crystal & space group & case & method & remark & result \\
\hline
CuAu-I In$_{0.5}$Al$_{0.5}$As & - & V$_\text{Al}^{0}$ defect, Al-rich & r2SCAN+rVV10 & - & defect formation energy without geometry optimisation 4.82 eV \\
tetragonal MnNi$_{6}$Ge(100) surface & No. 123 & top layer half a plane of NiGe, then 2 Ni & DFT (r2SCAN) & - & work function 4.60 eV \\
orthorhombic La$_{2}$NiBi(101) surface & No. 62 & top layer Bi, then La & r2SCAN+rVV10 & - & work function 3.53 eV \\
argyrodite-type Ag$_{7}$TaS$_{6}$ & No. 7 & Cl$_\text{S}$ defect, site 2a at 0.94 0.25 0.36, in the growth that favours it most & r2SCAN with HSE06 band edges & - & formation energy (charge +1, Fermi level at VBM) -0.20 eV; formation energy (charge 0, Fermi level at VBM) 1.46 eV; formation energy (charge -1, Fermi level at VBM) 3.28 eV \\
tetragonal ordered CdGe$_{0.5}$Si$_{0.5}$P$_{2}$ & No. 82 & self-localized electron & DFT (r2SCAN) & no self-trapped carrier was found & E$_{ST}$ 0.00 eV \\
hexagonal GdPdSb(10$\bar{1}$0) surface & No. 186 & top layer PdSb, then 2 Gd & DFT (r2SCAN) & - & work function 4.43 eV \\
orthorhombic Ba$_{6}$Mg$_{7}$F$_{26}$(011) surface & No. 71 & top layer Ba (out of BaF$_{2}$), then 2 F, from the bulk band edges & DFT (r2SCAN) & - & E$_{vac}$ − E$_{CBM}$ -0.20 eV \\
Ca3AlSb3 & Pnma & (101) surface, ending in half a plane of Ca2Sb2 over Ca & r2SCAN+rVV10 & - & surface formation energy 0.70 J/m^2 \\